{"compound": "(H₂)_i in a-InZnO (In:Zn = 1:3)", "system": "averaged over void-adjacent sites", "method": "HSE06 (relaxed in HSE06)", "remark": "a learned potential made the glass; not checked against measurements", "lowest single-hop barrier (charge 0, from H2 to one H on metal and a hydroxyl) [eV]": 0.37, "lowest single-hop barrier (charge 0, H2 moves to another place) [eV]": 0.88}
{"compound": "Y-doped polar orthorhombic Hf₀.₅Zr₀.₅O₂ (Pca2₁) with Y on 6.25% of cation sites and charge-compensating vacancies on 1.56% of O sites", "system": "(001) layer strained biaxially by +1%, random alloy modelled by a single Hf₁₅Zr₁₅Y₂O₆₃ SQS, no domain walls, long axis as 1 and polarization direction as 3, fluorite taken as the nonpolar reference", "method": "PBEsol", "remark": "not checked against measurements", "elastic constant C11 [GPa]": 316, "elastic constant C22 [GPa]": 361, "elastic constant C33 [GPa]": 351, "elastic constant C23 [GPa]": 117, "elastic constant C13 [GPa]": 100, "elastic constant C12 [GPa]": 118}
{"compound": "a-AlN", "system": "reaction Al-N + H2 → Al-H + H-N of one molecule with one Al-N bond, one 1.79 Å bond screened for low product energy, nearest neighbours 4 N for the attacked Al and 3 Al for the leaving N, whose remaining bonds lie 107° and 136° from this one", "method": "r2SCAN+rVV10", "remark": "this method missed its lab check on reaction energies; a learned potential made the glass; other bonds change too; the search is unsure in glasses with a metal; the attacked bond doesn't fully break", "reaction energy (from the free gas and the empty glass, negative if favourable) [eV]": -0.97}
{"compound": "β-Si₃N₄(0001) functionalized with NH₂ at 6.0/nm² and NH at 6.0/nm²", "system": "band of the N-H stretch of hydrogen-bonded NH bonded to two Si (mixed with the antisymmetric C-H stretch of CH2 bonded to C and Si; the lower in wavenumber of 2 such; 2 modes per cell) at the reacting site after the step N-H* + Si(nPr)Cl3 → N-Si(nPr)Cl2* + HCl, 1.5 nm² surface cell", "method": "r2SCAN+rVV10", "remark": "such values missed their lab check in r2SCAN+rVV10; the product may have lower forms", "harmonic wavenumber (intensity-weighted mean) [cm-1]": 3042, "harmonic wavenumber with D in place of H [cm-1]": 2237}
{"compound": "Au(NH₃) + Cl channel of gas-phase AuCl(NH₃) dissociation", "method": "ωB97M-V//ωB97X-D3(BJ)", "remark": "not checked against measurements", "bond dissociation energy at 0 K [eV]": 4.41}
{"compound": "W(110) (clean surface)", "system": "tetrakis(dimethylamido)hafnium adsorbed on a full inhibitor layer of 2,2,6,6-tetramethyl-3,5-heptanedione (enol) (bound by Hthd → C11H19O2* + ½ H2; 1.3 per nm²), less one molecule per cell,, surface cell area 1.48 nm²", "method": "transition-state theory on optB88-vdW//r2SCAN+rVV10", "remark": "not checked against measurements; with estimated vibrations", "Arrhenius activation energy of molecular desorption (250 °C) [eV]": 2.86, "log10 of the rate constant of molecular desorption in s⁻¹ (150 °C)": -10.5, "log10 of the rate constant of molecular desorption in s⁻¹ (250 °C)": -3.9, "log10 of the rate constant of molecular desorption in s⁻¹ (350 °C)": 0.5}
{"compound": "amorphous Ga₂O₃", "system": "O atom (bonded to 3 Ga; 2.00 Å from the defect) at interstitial H (charge -1; as a hydroxyl; nearest metals Ga at 2.6 Å, Ga at 2.6 Å, Ga at 2.8 Å, Ga at 2.9 Å and Ga at 3.1 Å)", "method": "HSE06 on r2SCAN geometries", "remark": "such values missed their lab check; a learned potential made the glass; metals trap two of the electrons, and in HSE06 such forms are almost never as stable as charge +1; includes a lasting rearrangement of the glass", "quadrupole coupling C_Q of ¹⁷O [MHz]": 3.71}
{"compound": "added Rh atom in a-Ta₄N", "system": "relaxation started from the biggest holes in the network, averaged over sites", "method": "PBEsol on r2SCAN geometries", "remark": "the same calculation in r2SCAN missed its lab check; a learned potential made the glass; single hops understate the barrier to diffusion", "barrier of the easiest single hop [eV]": 2.26, "solution energy at the easiest hop's saddle (against bulk Rh) [eV]": 1.16}